Computed values

r²SCAN, from the Fermi surface predicts that RuTcY₂Si₂ [Pmn2₁] has a mean plasma frequency of 2.72 eV.

r²SCAN+rVV10, from the Fermi surface gives BiPdTe [P3m1] a mean plasma frequency of 5.79 eV.

r²SCAN+rVV10, from the Fermi surface gives Tl₃Ba [P6₃/mmc] a mean plasma frequency of 3.93 eV.

r²SCAN, from the Fermi surface predicts that NbSnS₂ [P6₃/mmc] has a mean plasma frequency of 4.25 eV.